| formula | symmetry | case | functional | remark | result |
|---|---|---|---|---|---|
| substitutional F on the O site in amorphous In-Ga-O (In:Ga = 3:1) | - | at an O site originally bonded to Ga at 1.93 Å, Ga at 1.93 Å, In at 2.13 Å | HISS | a learned potential made the glass; not checked against measurements; one site in one model | reaction energy ΔE for V_O (charge 0) + ½F2 → filled site (charge +1) with E_F at the conduction band minimum (negative if favourable) -4.62 eV; reaction energy ΔE for V_O (charge +2) + ½F2 → filled site (charge +1) with E_F at the conduction band minimum (negative if favourable) -3.94 eV |
| intermetallic Al6Re | Cmcm, no. 63 | single Al self-diffusion hop by the vacancy mechanism, 2.66 Å jump with fractional vector 0.35, 0, 0, from the 8e Al site to an equivalent one | RPBE + a wind-force scattering model | the same calculation in r2SCAN missed its lab check; its sign is often wrong in transition metals | electron-wind coefficient K = Z*_wind ρ for current along the jump (negative for a push along the electron flow) 57 μΩ cm |
| monoclinic HfO2 | P2_1/c, no. 14 | Au substitutional on Hf (AuHf), in its lowest form at each charge | DD-r2SCAN | not checked against measurements | P_min (q = -1, E_F at VBM), lowest principal value of the elastic dipole tensor P_ij (P > 0 for expansion) 1.6 eV; intermediate principal value of the force dipole tensor (elastic dipole, positive for dilation of the crystal) in the -1 charge state, E_F at the valence band top 6.5 eV; largest elastic dipole eigenvalue at charge -1, Fermi energy at the valence-band maximum (positive if the lattice expands) 12.5 eV |
| first transition state in the aqueous cleavage of the Si-H bond of Si(OH)3-H by HF2⁻ | - | 3 further explicit waters, etchant at 1 mol/L, associative path; at this point: Si-F forms and H transfer | B3LYP-D4/C-PCM | - | interatomic distance r(Si-H) for the bond to the departing group 1.469 angstrom; modulus of the imaginary frequency ω_i 126 cm^-1; r(Si–F, forming) 2.189 angstrom; angle between the forming bond and the leaving-group bond 78 degrees |
| antipolar orthorhombic (Pbca) ZrO2 with Mg on 3.12% of the cation sites and compensating vacancies on 1.56% of the O sites | - | clamped to the polar phase's (001) plane at -2% biaxial strain, in its own lowest orientation, one quasi-random Zr31MgO63 cell | HSE06 on r2SCAN+rVV10 geometries | not checked against measurements | relative energy with respect to the ferroelectric Pca2_1 film -32.2 meV per formula unit |
| intermetallic NiAl | Pm-3m, no. 221 | free-standing (110) nanofilm (thickness 3.04 nm), 15 atomic layers, with 8.6 N atoms/nm² adsorbed in an ordered layer on the top face, 300 K, current along [001] | r²SCAN | not checked against measurements; the adsorbed layer is unstable against desorbing as molecules | Sharvin conductance per width G_Sh/W at a Fermi-level offset of -0.2 eV 32.9 G₀/nm; Sharvin conductance per width G_Sh/W at a Fermi-level offset of -0.1 eV 32.8 G₀/nm; Sharvin conductance per width G_Sh/W at a Fermi-level offset of +0.1 eV 30.6 G₀/nm; Sharvin conductance per width G_Sh/W at a Fermi-level offset of +0.2 eV 29.4 G₀/nm |
| TiB | Pnma | - | r2SCAN with spin–orbit coupling | not checked against measurements | spin-summed Fermi surface area 29.1 Å⁻²; mean Fermi velocity v_F 4.30 ×10⁵ m/s; g(E_F), electronic density of states per atom at the Fermi level 0.455 states/(eV atom) |
| clean Ir(111) surface after uptake of 15.7 F atoms/nm² | - | removal of one surface atom as IrF6(g), 0.76 nm² cell | RPBE//r2SCAN+rVV10 | not checked against measurements; an upper bound | ΔE_removal at the most favorable site found, with any ligands drawn from the surface 2.54 eV |
| the reaction Pt(acac)2(g) + SiH3CH3(g) → PtSi(s) + 2 CH3C(O)CHCCH2(g) + HCHO(g) + 2 H2(g) + H2O(g) | - | acac: acetylacetonate | rev-vdW-DF2 | this method missed its lab check, putting depositions too far uphill | reaction energy from total electronic energies 2.88 eV; Δ_rG at 200 °C, p_i = 1 bar for every gas -0.61 eV; Δ_rG at 300 °C, p_i = 1 bar for every gas -1.24 eV; Δ_rG at 400 °C, p_i = 1 bar for every gas -1.87 eV |
| isolated system of one neutral helium atom and one neutral bromine atom | - | lowest electronic state found, the interaction energy over the bare nuclei's repulsion | scalar-relativistic r2SCAN | not checked against measurements | screening function at an interatomic distance of 1.3 Å 0.00766; screening function at an interatomic distance of 1.4 Å 0.00586; screening function at an interatomic distance of 1.5 Å 0.00445; screening function at an interatomic distance of 1.6 Å 0.00336; screening function at an interatomic distance of 1.8 Å 0.00189; screening function at an interatomic distance of 2 Å 0.00103 |
| reaction Zr(N(CH3)2)4* → Zr(CH3NCH2)(N(CH3)2)3* + H* on Si-terminated ZrSi2(021) (axes c < a < b) | - | - | r2SCAN+rVV10//rev-vdW-DF2 | this method puts whole depositions too far uphill | reaction energy relative to isolated adsorbed species, without coadsorbate interactions -0.92 eV |
| the reaction NCCN* → CCN* + N* on Ru(10-15) | - | - | harmonic transition-state theory on optB88-vdW//rev-vdW-DF2 | the same calculation in rev-vdW-DF2 missed its lab check on barriers | log10(k_1/s⁻¹), forward step, T = 200 °C 3.8; log10(k_1/s⁻¹), forward step, T = 300 °C 5.5; log10(k_1/s⁻¹), forward step, T = 400 °C 6.7; common logarithm of the rate constant of the back reaction in s⁻¹ per site, at 300 °C and unit coverages -5.9 |
| low-density a-InGaZnO4 model with ρ = 5.53 g·cm⁻³ | - | O atom (bonded to 2 In and 1 Zn; 2.56 Å from the defect) at an O vacancy holding one H (charge -1; as H on metal; the missing O was bonded to 3 In and 1 Zn; nearest metals In at 1.7 Å, Zn at 2.0 Å, In at 2.5 Å, In at 2.7 Å and In at 2.8 Å) | r²SCAN | not checked against measurements; a learned potential made the glass; it may ionize in a larger cell; metals trap two of the electrons, and in HSE06 such forms are almost never as stable as charge +1; without the cell's charged background, about 0.2 eV higher per unit of positive charge; with the core hole its sign may differ | initial-state ΔBE(O 1s) vs. the O mean in the defect-free film -0.54 eV; O 1s binding energy shift in the initial-state approximation, relative to the same atom without the defect -0.07 eV |
| chlorine-terminated Si(001)-2×1 surface | - | neutral Al atom on Si's site, 2.36 nm² cell | r2SCAN+rVV10 | this method missed its lab check | E_seg, 9th → 1st (outermost) layer (negative if favorable) -0.76 eV; E(layer 2) − E(layer 9) 0.01 eV; energy of the atom in the third layer between the dimer rows relative to the ninth layer -0.22 eV; E_seg, 9th → 3rd layer, under a dimer row (negative if favorable) 0.11 eV; E(layer 4, between dimer rows) − E(layer 9) -0.14 eV; layer-9-to-layer-4 segregation energy, beneath-dimer-row position, negative values favour segregation 0.10 eV |
| wurtzite AlN | P6_3mc, no. 186 | B substitutional on Al (BAl), net spin 1 μB at charge +1 and 0 μB at charge 0 | HSE | - | configuration-coordinate difference ΔQ between the q = +1 and q = 0 equilibrium geometries 3.09 amu^½ Å; maximum displacement of any atom between the q = +1 and q = 0 geometries 0.51 angstrom |
| interstitial-type H defect near the boundary of non-crystalline Al2O3 on non-crystalline InGaZn4O7 | - | 1.5 Å into the amorphous Al2O3 from interface 2, bonded to 1 O at charge +1, bonded to 2 Al at charge -1 | HISS | one site in one model; a metastable level in HSE06; the same calculation in HSE06 missed its lab check | E_t − E_v (0/-1), a-InGaZn4O7 1.99 eV |
| TiN (titanium nitride) | Fm-3m, no. 225 | random substitution of titanium by silicon, 2.9 per 100 lattice sites, or 6% of the Ti sites | r2SCAN on PBEsol geometries | - | g(E_F), electronic density of states per atom at the Fermi level 0.38 states/(eV atom) |
| amorphous SiO2 functionalized with Si-CH3 at 4.1 groups per nm² | - | etch step (*O)2Si(CH3)2 + HF(g) + H2O(g) → (*O)SiF(CH3)2 + *OH + H2O(g) (HF breaking the Si-O back bond, with H2O as the proton's relay), at the Si that starts bonded to O at 1.64, O at 1.65, C at 1.84 and C at 1.85 Å, whose 1.65 Å bond breaks, 1.45 nm² cell | r2SCAN+rVV10 | not checked against measurements; one patch of a glass that a learned potential made; one site of one small amorphous model | reaction energy from separated reactants to separated products at the most favorable site found -1.26 eV |
| wurtzite GaN with Mg on 16.7% of the cation sites and Hf on 16.7% of the cation sites | - | (0001) film at -2% biaxial strain, one quasi-random Ga32Mg8Hf8N48 cell | r2SCAN+rVV10 | not checked against measurements | k_t^2 3.7 % |
| chlorine-passivated Si(100)-2×1 surface with a single Cl on every dimer atom | - | N atom (in C8H24N4Zr; bonded to 2 C and Zr; one of 3 alike) of reacted Zr(NMe2)4 (split into C6H18ClN3Zr (with Cl from the slab, with no bond to the surface) and C2H6N (on Si)), coverage 0.85 per nm² | HSE06 ΔSCF on r2SCAN+rVV10 geometries | its lab check passed, but had no case like this; other products may be lower | N 1s binding energy (referenced to the vacuum level of the adsorbate-free surface, calibrated to one measured line) 403.01 eV |
| gas-phase dissociative ionization e⁻ + BH2(vinyl) → BH(vinyl)⁺ + H + 2 e⁻ | - | - | CCSD(T)//ωB97X-D3(BJ) | not checked against measurements | 0 K thermochemical limit for the reaction 11.38 eV |
| clean Cu(100) surface after uptake of 7.9 Cl atoms/nm² | - | reaction HCl(g) → Cl(surface) + 1/2 H2(g), 1.01 nm² cell | RPBE//r2SCAN+rVV10 | r2SCAN+rVV10 missed its lab check | average reaction energy from zero to this coverage -0.63 eV |
| amorphous multicomponent oxide with In, Ga and Zn cations in a mole ratio of 1:1:4 | - | O atom (bonded to 1 In, 1 Ga and 1 Zn; 2.72 Å from the defect) at an O vacancy holding one H (charge -1; as H on metal; the missing O was bonded to 1 Ga and 2 Zn; nearest metals Ga at 1.9 Å, Zn at 2.0 Å, Zn at 2.5 Å, Zn at 3.5 Å and Zn at 3.6 Å) | r²SCAN | such values missed their lab check; a learned potential made the glass; metals trap two of the electrons, and in HSE06 such forms are almost never as stable as charge +1; includes a lasting rearrangement of the glass | nuclear quadrupole coupling constant C_Q of ¹⁷O 5.28 MHz; electric-field-gradient (EFG) asymmetry η 0.61 |
| interstitial O in amorphous In-Zn-O with an In/Zn atomic ratio of 1/1 | - | at a site where it rests at charge 0 as a peroxide ion, with O bonded to Zn at 2.16 Å, In at 2.18 Å, In at 2.30 Å, and O bonded to Zn at 2.16 Å, In at 2.16 Å, In at 2.39 Å | HSE | a learned potential made the glass; not checked against measurements, and a related check on crystals missed; a single hole may be bound too weakly; one site in one model; a lower form of another sort isn't counted | effective electron correlation energy (U) -1.18 eV |
| isolated slab with 6 metal-atom layers built from bulk P21/c Hf0.5Zr0.5O2 in the (-111) orientation | - | Hf and Zr in alternate planes, bare, doped with 1 Ge for Hf per 44 Å² cell, dopants in the outermost cation layer | r2SCAN on r2SCAN+rVV10 geometries | not checked against measurements | ΔE_sol(Ge) (rutile GeO2 in, monoclinic HfO2 out) 0.532 eV per Ge; change in vacuum-level offset upon doping (face nearer the dopants minus far face) -0.20 eV |
| hydrogen-terminated Si(001)-2×1 surface | - | reaction H* + H* → H2(g) (recombinative desorption) at the two atoms of one dimer (Ge-H and Ge-H), 2.36 nm² cell | r2SCAN+rVV10 | - | d(H–H) at the TS (bond formed) 1.01 angstrom; transition-state interatomic distance of the Ge–H bond broken in the reaction, smaller of two values 1.75 angstrom; TS bond length of the longer of the two Ge–H bonds that are cleaved 2.00 angstrom; lower bound on ν‡ (imaginary mode, absolute value) 1096 cm^-1 |
| Mo | Im-3m, no. 229 | free-standing (100) nanofilm (thickness 3 nm), 19 atomic layers | PBEsol + non-self-consistent spin-orbit coupling on rescaled r2SCAN geometries | - | g(E_F), electronic density of states per atom at the Fermi level 0.608 states/(eV atom) |
| intermetallic Li2MgIn | Fm-3m, no. 225 | r2SCAN structure | LAK | - | mean Fermi velocity v_F 11.1 ×10⁵ m/s |
| a free-standing (0001) film of 4 cation layers cut from wurtzite (P63mc) ZnO | - | 2×2 cell, with 1 × (O²⁻ added on the positive face and O²⁻ taken off on the negative face) per 36 Å² cell | r2SCAN+rVV10 | not checked against measurements | average M–O_3c bond length on the negative polar face 1.87 angstrom; mean net atomic charge from Bader analysis for oxygen bonded to 3 cations on the face at the negative end of the polarisation -1.20 e |
| regular Si-Si bond with added 2 H near the interface of nitrided SiO2 on Si(001) | - | 1.2 Å into the Si from interface 1 | HSE | one site in one model; not checked against measurements | binding energy (positive if bound) relative to 2 separate atoms of interstitial H 8.6 Å into the Si (Fermi level at the VBM of Si) 1.93 eV; binding energy (positive if bound) relative to 2 separate atoms of interstitial H 8.6 Å into the Si (Fermi level at mid-gap of Si) 3.05 eV; binding energy (positive if bound) relative to 2 separate atoms of interstitial H 8.6 Å into the Si (Fermi level at the CBM of Si) 2.84 eV |
| gas-phase reaction Rh(acac)3 + H2 → RhH(acac)2 + Hacac | - | acac: acetylacetonato | r2SCAN-D4//PBE0-D3(BJ) | not checked against measurements | ΔH(298 K) of reaction 78.8 kJ/mol |
| gas-phase ligand exchange between TaF5 and SiH(CH3)3 to form TaHF4 and SiF(CH3)3 | - | - | ωB97M-V//ωB97X-D3(BJ) | not checked against measurements | molar reaction enthalpy Δ_rH at T = 298 K 14.2 kJ/mol; ΔG of reaction at 100 °C and 1 bar 9.9 kJ/mol; ΔG of reaction at 200 °C and 1 bar 8.7 kJ/mol; ΔG of reaction at 300 °C and 1 bar 7.4 kJ/mol; ΔG of reaction at 400 °C and 1 bar 6.1 kJ/mol |